NaHg2GaS4 (I-42m), +0.75% biaxial strain in the (001) plane by GGA-PBEsol → mean atomic volume 24.1 Å^3/atom
C6H3Cl3 (C2/c), -2.4% biaxial strain in the (001) plane by rVV10 → mean atomic volume 13.8 Å^3/atom
NbOBr2 (C2/m) by DFT-LDA (remark: doubtful: it includes the strain energy of another functional's geometry) → ΔH_f -2.04 eV/atom
NiBa4 (Fdd2) by PET-OMat-S (machine-learned potential) → ΔH_f 0.01 eV/atom
CoPt5Mn2 (P3m1), +3% biaxial strain in the (0001) plane, other dimensions held by GGA-PBEsol → net magnetic moment μ 1.30 μB/atom
HgBH5 (C2/c) by GLLB-SC → direction-averaged hole mass m_h (harmonic mean) 1.403 m_0
Al2Ir3Ta (P63/mmc) by GGA-PBEsol → ΔH_f -0.73 eV/atom
NiRu2 (C2/m) by PBEsol+DMFT → max. long-lived d moment (PM state) 0.226 μB, maximum instantaneous local moment of a d shell 1.593 μB, quasiparticle mass renormalization 1.360
SnNb (I4/mmm), +0.8% uniaxial strain along [001] by r²SCAN → density of states within about 0.2 eV of the Fermi energy 0.675 states/eV per atom, avg. Fermi velocity v_F 3.629 10⁵ m/s, strain energy per atom 0.687 meV/atom, σ (uniaxial, tension positive) 1.345 GPa
Ga5RuU (P4/mmm), +2.4% uniaxial strain along [001] by GGA-PBEsol → density of states within about 0.4 eV of the Fermi energy 0.860 states/eV per atom, largest single-site spin moment (m_max) 1.688 μB, strain energy per atom 3.481 meV/atom, σ (uniaxial, tension positive) 2.664 GPa
AgMn3Ti8 (P4/mmm) by DFT-LDA → ΔH_f -0.17 eV/atom
MgCa4Sr (P4/mmm) by HSE → ΔH_f -0.01 eV/atom